missing N atom near the interface of an Al$_{2}$SiO$_{5}$ film on GaN(0001), 3.5 Å into GaN from interface 2, N-polarity (000$\bar{1}$) face of GaN touching Al$_{2}$SiO$_{5}$, 4 bonds to Ga by HISS (remark: one site in one model; shallow levels aren't counted) => stable charge state at the VBM of GaN 3 e, stable charge state for the Fermi level at the GaN conduction band minimum -1 e